Calculated properties

Task: estimate the AM05 result for ordered Ta0.5Nb0.5GeSi (space group C2/m).
Answer: density of electronic states g(E) within roughly 0.2 eV on either side of the Fermi level 0.291 states/eV per atom